DFT results

Within GGA-PBEsol, Mg3 Se1 Te3 Zn1 (#25) is found to have a transverse acoustic velocity vT in polycrystalline form of 1.859 km s⁻¹ and a Debye temperature from elastic constants of 199.8 K.
Within PET-OMat-S (machine-learned potential), GaSc2In3N6 (P3m1) is found to have an elastic modulus C44 of 79.03 GPa, a Voigt-Reuss-Hill Poisson ratio ν_VRH of 0.291, a polycrystalline longitudinal elastic wave velocity vl of 6.527 km s⁻¹, a transverse acoustic velocity vT in polycrystalline form of 3.546 km s⁻¹ and a Debye temperature from elastic constants of 514.6 K.